Task: estimate the DFT (LDA) result for ordered Si₀.₅Ge₀.₅ (Pmm2) (+1.5% biaxial strain in the (001) plane).
Answer: minimum optical phonon frequency ω_min at the Γ point (imaginary modes negative) 73.54 cm⁻¹

Task: estimate the HSE06@PBE result for ordered GaP₀.₅Sb₀.₅ (P4̄m2) (P-4m2 order with 50% unlike pairs).
Answer: theoretical E_gap 0.80 eV